Calculated properties

Within rev-vdW-DF2, rhombohedral NbMoSe₄ [R3m] (4 + 4 superlattice) is found to have a calculated bandgap energy of 0.00 eV.
tetragonal LiIn₂AsS₂ [I4̄m2] was studied in TPSSh, where its calculated bandgap energy equals 1.45 eV.